DFT results

Within r2SCAN meta-GGA, an O atom (bonded to 3 In and 1 Ga; 3.44 Å from the defect) at interstitial H (charge +1; as a hydroxyl; nearest metals Zn at 2.4 Å, In at 2.6 Å, Zn at 2.8 Å, Ga at 3.2 Å and Ga at 3.4 Å) in amorphous multicomponent oxide with In, Ga and Zn cations in a mole ratio of 3:2:1 (remark: such values missed their lab check; a learned potential made the glass) is found to have a nuclear quadrupole coupling constant C_Q of ¹⁷O of -2.41 MHz and a η (EFG) of 0.48.
Within LAK on r²SCAN geometries, an O atom (bonded to 3 In and 1 Ga at 2.04 to 2.35 Å) in amorphous In-Ga oxide (In:Ga = 2:1) (defect-free, quenched sample 4) (remark: such values missed their lab check; a learned potential made the glass) is found to have a nuclear quadrupole coupling constant C_Q of ¹⁷O of -1.62 MHz.
An O atom (bonded to 4 Zn; 3.22 Å from the defect) at interstitial H (charge +1; as a hydroxyl; nearest metals Zn at 2.3 Å, Zn at 2.4 Å, Ga at 2.5 Å, Zn at 2.6 Å and Ga at 2.7 Å) in amorphous multicomponent oxide with In, Ga and Zn cations in a mole ratio of 1:3:6 was studied in r2SCAN meta-GGA (remark: such values missed their lab check; a learned potential made the glass), where its nuclear quadrupole coupling constant C_Q of ¹⁷O equals -3.01 MHz and its η (EFG) equals 0.32.
Within r²SCAN with semicore states, an O atom (bonded to 1 In and 3 Zn at 1.88 to 2.30 Å) in amorphous In-Zn oxide (In:Zn = 1:5) (defect-free, quenched sample 3) (remark: such values missed their lab check; a learned potential made the glass) is found to have a nuclear quadrupole coupling constant C_Q of ¹⁷O of 2.92 MHz.
An O atom (bonded to 3 Ga; 3.00 Å from the defect) at an O vacancy with one H 2.4 Å away (charge -1; as H on metal; the missing O was bonded to 3 Ga; the metals nearest to the vacant site are Ga at 1.5 Å, Ga at 1.7 Å, Ga at 2.1 Å, Ga at 3.1 Å and Zn at 3.4 Å) in amorphous Ga-Zn mixed oxide with a molar Ga-to-Zn ratio of 5:1 was studied in LAK on r²SCAN geometries (remark: such values missed their lab check; a learned potential made the glass; metals trap two of the electrons), where its nuclear quadrupole coupling constant C_Q of ¹⁷O equals 4.80 MHz.
An O atom (bonded to 2 Ga and 2 Zn; 2.80 Å from the defect) at interstitial H (charge -1; as H on metal; nearest metals Ga at 1.6 Å, Ga at 2.7 Å, Ga at 2.9 Å, Zn at 3.2 Å and Zn at 3.4 Å) in amorphous multicomponent oxide with In, Ga and Zn cations in a mole ratio of 1:2:1 was studied in HSE06 on r²SCAN geometries (remark: such values missed their lab check; a learned potential made the glass; usually not the lowest form at this charge), where its nuclear quadrupole coupling constant C_Q of ¹⁷O equals 1.80 MHz.
Within r2SCAN meta-GGA, an O atom (bonded to 2 Ga and 1 Zn; 2.50 Å from the defect) at interstitial H (charge +1; as a hydroxyl; nearest metals Ga at 2.3 Å, Zn at 2.4 Å, Zn at 2.5 Å, Ga at 2.7 Å and Ga at 2.8 Å) in amorphous Ga-Zn mixed oxide with a molar Ga-to-Zn ratio of 1:1 (remark: such values missed their lab check; a learned potential made the glass) is found to have a nuclear quadrupole coupling constant C_Q of ¹⁷O of 4.45 MHz and a η (EFG) of 0.75.
Within LAK on r²SCAN geometries, an O atom (bonded to 3 In; 2.27 Å from the defect) at interstitial H (charge -1; as a hydroxyl; nearest metals In at 2.5 Å, In at 2.7 Å, In at 2.9 Å, In at 2.9 Å and In at 3.1 Å) in amorphous In2O3 (remark: such values missed their lab check; a learned potential made the glass; the structure isn't a minimum in HSE06; it may ionize in a larger cell; metals trap two of the electrons, and in HSE06 such forms are almost never as stable as charge +1) is found to have a nuclear quadrupole coupling constant C_Q of ¹⁷O of 4.52 MHz.
Within r2SCAN meta-GGA, an O atom (bonded to 2 Ga and 1 Zn; 3.43 Å from the defect) at an O vacancy (charge +2; the missing O was bonded to 2 Ga and 2 Zn; nearest metals Ga at 2.0 Å, Zn at 2.4 Å, Ga at 2.8 Å, Zn at 2.9 Å and Zn at 3.3 Å) in amorphous In-Ga-Zn oxide (In:Ga:Zn = 1:4:1) (remark: such values missed their lab check; a learned potential made the glass) is found to have a nuclear quadrupole coupling constant C_Q of ¹⁷O of 3.28 MHz and a η (EFG) of 0.84.
Within r2SCAN meta-GGA, an O atom (bonded to 2 In and 2 Zn; 3.07 Å from the defect) at interstitial H (charge +1; as a hydroxyl; nearest metals Zn at 2.4 Å, Ga at 2.6 Å, Zn at 2.6 Å, Zn at 2.7 Å and In at 2.8 Å) in amorphous multicomponent oxide with In, Ga and Zn cations in a mole ratio of 5:1:6 (remark: such values missed their lab check; a learned potential made the glass) is found to have a nuclear quadrupole coupling constant C_Q of ¹⁷O of 3.08 MHz and a η (EFG) of 0.81.
An O atom (bonded to 2 Ga and 2 Zn; to 2 Ga and 1 Zn without the defect; 3.34 Å from the defect) at an O vacancy (charge 0; the missing O was bonded to 1 Ga and 2 Zn; nearest metals Zn at 1.6 Å, Ga at 1.6 Å, Zn at 2.1 Å, Zn at 3.3 Å and Ga at 3.3 Å) in amorphous multicomponent oxide with In, Ga and Zn cations in a mole ratio of 1:1:2 was studied in HSE06 on r²SCAN geometries (remark: such values missed their lab check; a learned potential made the glass; includes a lasting rearrangement of the glass), where its nuclear quadrupole coupling constant C_Q of ¹⁷O equals 4.20 MHz.
An O atom (bonded to 1 In and 3 Zn at 1.90 to 2.08 Å) in amorphous In-Zn mixed oxide with a molar In-to-Zn ratio of 1:2 (pristine structure from quench run 6) was studied in r²SCAN with semicore states (remark: such values missed their lab check; a learned potential made the glass), where its nuclear quadrupole coupling constant C_Q of ¹⁷O equals -2.50 MHz.